DFT results

## near-interface oxygen interstitial in SiO₂/4H-SiC(1-100), depth of 0.1 Å in amorphous SiO₂ from interface 2, 3 Si neighbor(s) in charge state +2, 2 Si neighbor(s) in charge state -2
r2SCAN meta-GGA results
remark: one site in one model; one charge is only metastable; its rebonding leaves an atom further out short of a bond; the same calculation in HSE06 missed its lab check
(0/-1) charge transition level above the VBM of 4H-SiC: 2.74 eV